Simulation summary

α-cristobalite SiO2(101) with 4.9 single silanols per nm², band of the symmetric C-H stretch of CH3 bonded to Si (3 modes per cell) at the reacting site after the step O-H* + SiMe3(NMe2) → O-SiMe3* + HNMe2, 1.6 nm² cell by r2SCAN+rVV10 (remark: such values missed their lab check in r2SCAN+rVV10; the product may have lower forms) -> harmonic frequency ω of the band's lowest-frequency mode 2999 cm^-1, harmonic vibrational frequency of the band's highest mode 3013 cm^-1